Computed values

cubic cobalt [No. 225], freestanding 0.87-nm-diameter nanowire oriented along the [110] direction, 14 atoms per repeat | r2SCAN on rescaled PBEsol geometries (remark: not checked against measurements) | formation energy per atom relative to the parent bulk crystal at 0 K: 0.820 eV/atom | surface excess energy based on nominal area at 0 K: 2.67 J/m^2